We ran r2SCAN meta-GGA on KLiZnO2 (space group C2/m, no. 12) and found that its B_0 is 68 GPa.

We ran HSE06 hybrid DFT on Cs2MgMnH6 (space group P-3m1) and found that its calculated smallest direct gap is 2.59 eV.

When NiMn2S4 (space group Fd-3m) is calculated with r2SCAN meta-GGA, the J_s is 0.59 T and the spin polarization at E_F is 100 %.

When SrSi(AsO4)2 (space group C2/m, no. 12) is calculated with r2SCAN meta-GGA, the V_zz(Sr) is -8.30 ×10²¹ V/m², the (V_xx − V_yy)/V_zz at the Sr site is 0.26, the size of the Sr NMR quadrupolar coupling C_Q is 61.2 MHz, the max. NQR freq. (Sr) is 10.1 MHz, the V_zz(Si) is -1.87 ×10²¹ V/m² and the (V_xx − V_yy)/V_zz at the Si site is 0.20.

We ran r2SCAN+U shifted to the HSE06 gap on Na2Mn3Cl8 (space group C2/m) and found that its n(589 nm) for E ⊥ bc is 1.72, its refractive index n in the crystallographic c direction at λ = 589 nm is 1.73 and its index of refraction for b-polarized light (589 nm) is 1.73.

We ran r2SCAN+U on V3Sb(PO4)4 (space group Pm, no. 6) and found that its J_s is 0.23 T.

When RbSbH2Br8 (space group P-1, no. 2) is calculated with r2SCAN+rVV10, the effective hole mass for density of states calculations is 3.4 m_0, the effective density of states in the valence band at room temperature is 1.6e+20 cm^-3 and the VB1–VB2 splitting is 0.20 eV.

When Fe2Rh3 (space group C2/m, no. 12) is calculated with r2SCAN meta-GGA, the 3d-projected local density of states at the Fermi level per eV per iron atom is 0.85 and the 4d-projected local density of states at the Fermi level per eV per rhodium atom is 0.87.

When SrRhCuSi2 (space group I-4m2, no. 119) is calculated with r2SCAN meta-GGA, the absorption cross section per unit volume of a small sphere in water from 400 to 700 nm is 27 μm²/μm³ and the absorption cross section per unit volume of a small sphere in water from 700 to 1350 nm is 6.5 μm²/μm³.

We ran r2SCAN meta-GGA on Sc5CSe2 (space group Pbam, no. 55) and found that its DOS(E_F) is 0.56 per eV per atom.

We ran r2SCAN meta-GGA on Y2CuO4 (space group I4/mmm) and found that its net spin moment is 0.00 μB/atom.

When ZrSbH (space group P-6m2, no. 187) is calculated with HSE06 hybrid DFT, the calculated band-gap energy is 0.06 eV.